Simulation summary

According to HSE06 (partly with r2SCAN force constants) + T-matrix, a carbon substitutional on gallium in zinc blende GaAs (uncharged, spin magnetic moment 1 μB) (remark: not checked against measurements; leaves out scattering by the defect's spin or reorientation; the change in the bonds probably reaches beyond the atoms calculated; from a small supercell, whose images affect the defect strongly) has a lowest resonance frequency in phonon scattering from the phase shifts, including broad resonances of 3.6 THz.
According to r2SCAN + T-matrix, the titanium interstitial in 4H-SiC (4H polytype, charge +2, 2 unpaired electrons) (remark: not checked against measurements; the defect's scattering is probably a little low; a charged defect's resonance can depend on the cell's size; leaves out scattering by the defect's spin or reorientation) has a lowest resonance frequency in phonon scattering from the phase shifts, including broad resonances of 6.3 THz.
According to PBEsol (partly with r2SCAN force constants) + T-matrix, Ru on In's site in bixbyite In2O3 [Ia-3] (S6-symmetric In site, charge +2, 3 unpaired electrons) (remark: not checked against measurements; the defect's scattering is probably a little low; a charged defect's resonance can depend on the cell's size; leaves out scattering by the defect's spin or reorientation; the change in the bonds probably reaches beyond the atoms calculated) has a lowest resonance frequency in phonon scattering from the phase shifts, including broad resonances of 3.6 THz.
At the r2SCAN + T-matrix level, Sb on Ga's site in α-Ga2O3 [R-3c] (neutral) (remark: not checked against measurements) shows a lowest resonance frequency in phonon scattering from the phase shifts, including broad resonances of 3.2 THz.